Ba(OH)2·H2O [Pm] by r²SCAN => formation energy -1.59 eV/atom; vs experiment: Ba(OH)2(H2O) (phase not stated): formation enthalpy -1.617 eV/atom (298 K)
Ga2ZnTi5 [I4/mcm] by r²SCAN => formation energy -0.40 eV/atom